Calculated properties

Formula; Case; Functional; Remark; Result
clean Cu(111); "surface Cu atom (bonded to 9 Cu, and to Br and Zr of the adsorbate; 0.1 Å above the adsorbate-free surface's top heavy atom; one of 2 alike) beside intact adsorbed ZrBr4, coverage 1.14 per nm²"; r2SCAN on r2SCAN+rVV10 geometries; -; "Bader effective charge of copper in the ground state 0.08 e; Q_Bader of Cu (final state, incl. core-hole charge) 0.58 e"
single N-for-O substitution in an amorphous oxide with cation composition In:Ga:Zn = 2:1:3; at an O site originally bonded to Ga at 1.89 Å, In at 2.09 Å, In at 2.19 Å; HISS; "a learned potential made the glass; not checked against measurements, and a related check on crystals missed; a single hole may be bound too weakly; one site in one model; may include the glass's own relaxation"; "(+1/0) CTL below the CBM 0.86 eV; (0/-1) CTL below the CBM 0.41 eV; (+1/0) CTL above the VBM 2.14 eV; (0/-1) CTL above the VBM 2.59 eV"